Computed values

Crystal; Space group; Case; Theory; Electron affinity (EA) [eV]
olivine-type Mg2SnSe4; -; (010)-oriented surface, top layer half a plane of MgSe2, then MgSnSe2, from the bulk band edges; HSE06; 3.75
barium divanadate; C2/m; (110)-oriented surface, top layer O, then O and Ba, from the bulk band edges; r2SCAN; 2.31